Simulation summary

r²SCAN+U+rVV10 gives zinc-blende BP [F-43m] a magnetic moment of 0.00 μ_B/atom.

r²SCAN+rVV10 gives lithium mercury gallium sulfide (LiHg2GaS4) [I-4, no. 82] a magnetic moment of 0.00 μ_B/atom.

r²SCAN+rVV10 gives magnesium mercury telluride (Mg2HgTe3) [Cc, no. 9] a magnetic moment of 0.00 μ_B/atom.

r²SCAN gives osarsite (OsAsS) a magnetic moment of 0.00 μ_B/atom.

r²SCAN predicts that LaNiIO6 [P312] has a magnetic moment of 0.00 μ_B/atom.

r²SCAN predicts that intermetallic Tb3CoNi [C2/m, no. 12] (remark: 4f moments left out) has a magnetic moment of 0.00 μ_B/atom.

r²SCAN predicts that intermetallic Mg7Sn [P-6m2, no. 187] has a magnetic moment of 0.00 μ_B/atom.

r²SCAN gives stannite-type Cu2ZnGeSe4 a magnetic moment of 0.00 μ_B/atom.